Calculated properties

Calculations on a surface N atom (bonded to 3 Si; 2.0 Å below the adsorbate-free surface's top heavy atom; N-Si 1.73 to 1.75 Å) beside intact adsorbed O3 on pristine (10-10) facet of β-phase Si3N4 (adsorbed at a surface density of 0.76 × 10¹⁴ per cm²) with r2SCAN ΔSCF on r2SCAN+rVV10 geometries (remark: its lab check passed, but had no case like this; a bond of the surface opens) yield a core-level N 1s binding energy (from the vacuum level of the adsorbate-free surface, calibrated to one measured line) of 403.12 eV, a core-level N 1s binding-energy shift (relative to the substrate's own line) of -0.40 eV, an initial-state part of the N 1s shift (relative to the substrate's own line) of -0.38 eV and a final-state (screening) part of the N 1s shift (relative to the substrate's own line) of -0.02 eV.